When AlB2N3 (Imm2, No. 44) is calculated with PET-MAD-S 1.6+D3(BJ) (machine-learned potential), the cell volume per atom is 7.2 Å3/atom.
When CaZrGa (P4/nmm, No. 129) is calculated with HSE12s+SOC, the cell volume per atom is 26.4 Å3/atom.
When alpha-gallium mononitride is calculated with HSE06+BSE, the index of refraction n at a wavelength of 589 nm accounting for electron-hole attraction is 2.461. When it is measured, the refractive index is 2.29 (300 K, infrared).
We ran r²SCAN on ordered Si0.5Ge0.5 (R-3m, No. 166) ((11-20) biaxial strain, ε = +3%) and found that its cell volume per atom is 22.5 Å3/atom.
When monoclinic diarsenic tritelluride ((001) biaxial strain, ε = +2%) is calculated with r2SCAN+D4+SOC, the elastic strain energy is 3.951 meV per atom and the mean biaxial stress (tension positive) is 1.028 GPa.
When GaAl2InAs2PSb (Pm) is calculated with r²SCAN, the average distance d_avg from Al to the 4 nearest atoms is 2.516 Å and the average distance d_avg from In to the 4 nearest atoms is 2.618 Å.
When BeTe (P-3m1) is calculated with r2SCAN+D3(BJ), the lowest optical-branch frequency at the BZ center (negative for an imaginary mode) is 44.25 cm^-1, the lattice thermal conductivity (κxx + κyy + κzz)/3 at 300 K is 20.83 W/mK, the lattice contribution to the thermal conductivity normal to the c axis at 300 K is 30.10 W/mK, the lattice thermal conductivity κL along c at 300 K is 2.308 W/mK and the isotopically pure lattice thermal conductivity κ_pure at 300 K, averaged over x, y and z is 22.63 W/mK.
When PtSnS2Te2 (P3m1, No. 156) is calculated with HISS, the computed band gap Eg is 0.00 eV.